First-principles data

Compound, Symmetry, System, Functional, Result
Mg2SiGeO6, R3, "biaxial ε∥ = +1%, (0001) plane", rigid-ion Morse (force field), strain energy 2.880 meV atom⁻¹; mean biaxial stress (tension positive) 4.733 GPa
inverse spinel SnMg2O4, Imma, shear strain of +4.5% between the [010] and [001] directions, rigid-ion Morse (force field), strain energy 6.610 meV atom⁻¹; σ_shear 4.050 GPa
Zn3Mg2O5, Imm2, "biaxial ε∥ = +1.5%, (010) plane", SevenNet-0 (machine-learned potential), strain energy 3.679 meV atom⁻¹; mean biaxial stress (tension positive) 3.175 GPa
Al4PAs2Sb, Pmm2, "biaxially strained by +3% in the (001) plane, cell otherwise fixed", PET-OMat-S (machine-learned potential), strain energy 18.91 meV atom⁻¹; mean biaxial stress (tension positive) 3.888 GPa
ZnCd4Se5, I-4m2, [001] axis strained uniaxially by -0.8%, Stillinger-Weber (force field), strain energy 0.350 meV atom⁻¹; tension-positive uniaxial stress -0.521 GPa
NaNO2, Imm2, +4.5% shear strain between [001] and [100], PET-MAD-S 1.6 (machine-learned potential), strain energy 0.706 meV atom⁻¹; σ_shear 0.334 GPa
LiScS2, R-3m, -1% biaxial strain in the (0001) plane, PBE, strain energy 1.738 meV atom⁻¹; mean biaxial stress (tension positive) -1.572 GPa
Ti2SrBaO6, P4/mmm, [100] axis strained uniaxially by -2.4%, PET-OMAD-S (machine-learned potential), strain energy 6.376 meV atom⁻¹; tension-positive uniaxial stress -7.095 GPa